free-standing (210) slab of antipolar orthorhombic (Pbca) Hf0.5Zr0.5O2 with 8 cation layers, 6 H2O adsorbed on each side of the slab per 73 Å² cell, Hf and Zr on alternating planes, indexed to a 10.0 × 5.2 × 5.1 Å bulk cell
functional: r²SCAN+rVV10
remark: the same calculation in HSE06 missed its lab check; sensitive to the arrangement of H; the k-mesh can miss a band edge
IE from the bulk valence band edge (higher-E_vac face): 6.47 eV
IP (bulk VBM, lower-vacuum-level side): 6.31 eV